Calculated properties

When MgTaInC (P$\bar{6}$m2, #187) is calculated with DFT (PBEsol), the heat of formation is -0.12 eV per atom.

When InGa5Al2N8 (P-42m) is calculated with DFT-LDA, the computed bandgap is 1.95 eV.

We ran WC on BAlAs$_2$ (P3m1, #156) and found that its computed bandgap is 0.25 eV.

We ran DFT (r2SCAN) on AgAlAs₂P₂ (#5) (remark: doubtful: it includes the strain energy of another functional's geometry) and found that its heat of formation is -0.13 eV per atom.

We ran DFT (PBEsol) on BAl$_2$N$_3$ (P3m1, #156) (3 GPa) and found that its relative change in volume ΔV/V$_0$ is -1.267 %.

When CrFeO$_3$ (R3c, #161) (+2% biaxial strain parallel to (0001)) is calculated with DFT (PBE), the cell length a is 5.117 Å, the unit-cell parameter c is 13.35 Å, the ρ$_{calc}$ is 5.128 g cm⁻³, the average nearest-neighbour interatomic distance is 1.967 Å, the minimum first-shell coordination distance d$_{min}$ of Fe is 1.966 Å and the d$_{max}$ from Fe to its first coordination shell is 2.170 Å. Measurements on unstrained CrFeO3 (R-3c) find a density of 5 g/cm³.

When TaSn2S6 (P-3m1) (at 3 GPa) is calculated with DFT-LDA, the density of states within about 0.2 eV of the Fermi energy is 0.227 states/eV per atom.

We ran DFT-LDA on GaAl2BN4 (P3m1) (remark: doubtful) and found that its electron band mass is 0.34 m_0.